Simulation summary

| formula | symmetry | case | theory | remark | result |
|---|---|---|---|---|---|
| ErAs | Fm-3m, no. 225 | p-type carriers | hybrid DFT (HSE06) | - | thermoelectric power (TEP) at 900 K with doping of 1e+18 per cubic centimetre -14 μV/K; thermoelectric power (TEP) at 900 K with doping of 1e+19 per cubic centimetre -14 μV/K; thermoelectric power (TEP) at 900 K with doping of 1e+20 per cubic centimetre -10 μV/K; thermoelectric power (TEP) at 900 K with doping of 1e+21 per cubic centimetre 32 μV/K |
| half-Heusler DyAuPb | - | p-type carriers | hybrid DFT (HSE06) | - | peak thermoelectric power factor per relaxation time at 300 K 10 ×10¹⁰ W/(m K² s); peak thermoelectric power factor per relaxation time at 600 K 26 ×10¹⁰ W/(m K² s); peak thermoelectric power factor per relaxation time at 900 K 43 ×10¹⁰ W/(m K² s) |
| Ag$_{3}$PSe$_{4}$ | Pmn2$_{1}$, no. 31 | - | HSE06 + SOC | - | σ/τ (undoped, 900 K) 0.0014 ×10¹⁸ per Ω m s |
| inverse perovskite Sr$_{3}$GeO | Pnma, no. 62 | - | r²SCAN+rVV10 | - | vibrational free energy at 50 K 28 meV/atom; vibrational free energy at 100 K 23 meV/atom; vibrational free energy at 200 K 0.0 meV/atom; vibrational free energy at 298 K -34 meV/atom; vibrational free energy at 600 K -180 meV/atom; vibrational free energy at 1000 K -433 meV/atom |
| RhSbS$_{4}$ | C2/m, no. 12 | electrons in the conduction band | HSE06 + SOC | - | peak thermoelectric power factor per relaxation time at 300 K 11 ×10¹⁰ W/(m K² s); peak thermoelectric power factor per relaxation time at 600 K 22 ×10¹⁰ W/(m K² s); peak thermoelectric power factor per relaxation time at 900 K 32 ×10¹⁰ W/(m K² s) |
| Ag$_{2}$In$_{2}$Te$_{3}$S | C2, no. 5 | - | r²SCAN and r²SCAN+rVV10 | - | ion-clamped dielectric constant 9.02; vibrational part of the static dielectric constant 2.89; refractive index 3.00; optical birefringence 0.052; below-bandgap Fresnel reflectance 0.251; electronic contribution to the polarizability 42.8 Å³ per formula unit |
| KAmSe$_{4}$ | P4/nbm, no. 125 | - | r²SCAN+rVV10 | - | rms displacement of K along c at 298 K 0.116 Å; rms displacement of K perpendicular to c at 298 K 0.152 Å; rms displacement of Am along c at 298 K 0.103 Å; rms displacement of Am perpendicular to c at 298 K 0.094 Å; rms displacement of Se along c at 298 K 0.112 Å; rms displacement of Se perpendicular to c at 298 K 0.105 Å |
| ZnGeAsP | Cc, no. 9 | - | r²SCAN + SOC | - | number density of carriers of each sign without doping at 600 K 5.9e+14 cm^-3; number density of carriers of each sign without doping at 900 K 6e+16 cm^-3 |
| BaLaF$_{5}$ | P4/mmm, no. 123 | - | hybrid DFT (HSE06) | - | ion-clamped dielectric constant 2.49; refractive index 1.58; optical birefringence 0.019; below-bandgap Fresnel reflectance 0.050; electronic contribution to the polarizability 8.63 Å³ per formula unit |
| K$_{2}$HgO$_{2}$ | I4/mmm, no. 139 | - | DFT (r2SCAN) | - | vibrational free energy at 50 K 38 meV/atom; vibrational free energy at 100 K 33 meV/atom; vibrational free energy at 200 K 12 meV/atom; vibrational free energy at 298 K -18 meV/atom; vibrational free energy at 600 K -153 meV/atom; vibrational free energy at 1000 K -390 meV/atom |
| MoPt$_{2}$ | Immm, no. 71 | - | PBEsol + SOC | - | energy below which phonons contribute half of the electrical resistivity at 77 K 14 meV |
| AgCdInS$_{3}$ | Cm, no. 8 | p-type carriers | r²SCAN + SOC | The undoped crystal's own electrons and holes change the coefficient by 10 μV/K or more up to 10¹⁸ per cm³ at 600 K and up to 10¹⁹ at 900 K, and the second set's often at heavier doping and lower temperature too. Those values, of which some even have their sign reversed, hang on the gap, and on giving electrons and holes the same relaxation time. r2SCAN usually makes a gap too narrow. HSE06 gives these bands a gap of 1.25 eV | thermoelectric power (TEP) at 300 K with doping of 1e+18 per cubic centimetre 589 μV/K; thermoelectric power (TEP) at 300 K with doping of 1e+19 per cubic centimetre 391 μV/K; thermoelectric power (TEP) at 300 K with doping of 1e+20 per cubic centimetre 193 μV/K; thermoelectric power (TEP) at 300 K with doping of 1e+21 per cubic centimetre 38 μV/K |
| YBi$_{2}$FeO$_{6}$ | R3, no. 146 | evaluated at temperature T = 300 K | r²SCAN+U | - | wavenumber below which vibrational modes carry 50% of the heat current 44 cm-1; wavenumber below which vibrational modes carry 90% of the heat current 184 cm-1 |
| BiO(NO$_{3}$) | Aem2, no. 39 | - | r²SCAN and r²SCAN+rVV10 | signs depend on the cell's orientation | r$_{42}$ 12.0 pm/V; r$_{33}$ 11.5 pm/V; r$_{23}$ 7.77 pm/V; r$_{13}$ -2.58 pm/V; r$_{51}$ -0.12 pm/V |
| Ba$_{3}$GeO$_{5}$ | P-43m, no. 215 | electrons in the conduction band | HSE06 + SOC | - | peak thermoelectric power factor per relaxation time at 300 K 2.7 ×10¹⁰ W/(m K² s); peak thermoelectric power factor per relaxation time at 600 K 7.3 ×10¹⁰ W/(m K² s); peak thermoelectric power factor per relaxation time at 900 K 13 ×10¹⁰ W/(m K² s) |
| Be2SnSiAs4 | I-4 | at 300 K | DFT (r2SCAN) | - | lattice thermal conductivity along the a axis within a single 100 nm grain 12 W/m·K; κ$_{L}$ along b in a single 100 nm grain 12 W/m·K; intragranular κ$_{lat}$ along the c axis (grain size 100 nm) 8.9 W/m·K |
| Mg$_{2}$VO$_{4}$ | I4$_{1}$/amd, no. 141 | - | r²SCAN+U | - | mean vibrational wavenumber of the Mg sublattice 340 cm-1; mean vibrational wavenumber of the V sublattice 332 cm-1; mean vibrational wavenumber of the O sublattice 449 cm-1 |
| thiospinel Co$_{2}$MnS$_{4}$ | - | evaluated at temperature T = 300 K | DFT (r2SCAN) | - | wavenumber below which vibrational modes carry 50% of the heat current 77 cm-1; wavenumber below which vibrational modes carry 90% of the heat current 195 cm-1 |
| NaAlP$_{2}$S$_{6}$ | Fdd2, no. 43 | evaluated at temperature T = 600 K | DFT (r2SCAN) | - | median heat-carrier speed in the least thermally conductive direction 1.6 km/s; median relaxation time τ of the heat carriers in the most thermally resistive direction 4.2 ps |
| HfNb3O6 | R-3 | - | DFT (r2SCAN) | - | maximum polar LO phonon wavenumber 777 cm-1 |
| ZrGeF$_{6}$ | P2/c, no. 13 | p-type carriers | r²SCAN + SOC | - | thermoelectric power (TEP) at 300 K with doping of 1e+18 per cubic centimetre 643 μV/K; thermoelectric power (TEP) at 300 K with doping of 1e+19 per cubic centimetre 446 μV/K; thermoelectric power (TEP) at 300 K with doping of 1e+20 per cubic centimetre 259 μV/K; thermoelectric power (TEP) at 300 K with doping of 1e+21 per cubic centimetre 114 μV/K |
| NiGe3P4 | I-42m | - | DFT (r2SCAN) | - | rms displacement of Ni along c at 298 K 0.077 Å; rms displacement of Ni perpendicular to c at 298 K 0.078 Å; rms displacement of Ge along c at 298 K 0.078 Å; rms displacement of Ge perpendicular to c at 298 K 0.079 Å; rms displacement of P along c at 298 K 0.078 Å; rms displacement of P perpendicular to c at 298 K 0.079 Å |
| SrZrO$_{3}$ | Pnma, no. 62 | electrons in the conduction band | HSE06 + SOC | - | thermoelectric power (TEP) at 300 K with doping of 1e+18 per cubic centimetre -489 μV/K; thermoelectric power (TEP) at 300 K with doping of 1e+19 per cubic centimetre -299 μV/K; thermoelectric power (TEP) at 300 K with doping of 1e+20 per cubic centimetre -154 μV/K; thermoelectric power (TEP) at 300 K with doping of 1e+21 per cubic centimetre -62 μV/K |
| Y$_{2}$ZnTiO$_{6}$ | R3, no. 146 | evaluated at temperature T = 300 K | DFT (r2SCAN) | - | median MFP of heat-carrying phonons 41 nm; median group velocity of heat-carrying phonons 3.2 km/s; median heat-carrier lifetime 11 ps |